Crystal; Space group; Theory; Remark; Result
KAg2SbS4; I-42m; DFT-r2SCAN; -; theoretical band gap 0.8 eV
CaIr2Si2 (001) surface; I4/mmm, No. 139; DFT-r2SCAN; -; surface energy 1.3 J/m²
SrSnS3; Pnma, No. 62; DFT-HSE06; -; theoretical least direct gap 1.89 eV
OsZn2H6; Fm-3m; DFT-HSE06; -; theoretical band gap 3.2 eV
NbC on nitride planes Al·Al·Al·Al·Al·Al·Al·Al·Al on GaN at −2.4% strain, In in channel plane 3; -; DFT-PBEsol; planes in order from the GaN; "sheet density 12.1 10¹²/cm²; mean barrier height 2.14 eV; least buckling of a nitride plane 0.60 Å; depth of the electron gas 5.80 Å; subband splitting 1.16 eV"
BiCdSbO6; P312, No. 149; DFT-r2SCAN; -; volume 13 Å³ per atom
WON; P21/c; DFT-r2SCAN; -; "shear modulus 120 GPa; Young's modulus 310 GPa"
Ba2AgInTe4; I-42m; DFT-r2SCAN; -; formation energy -1.2 eV per atom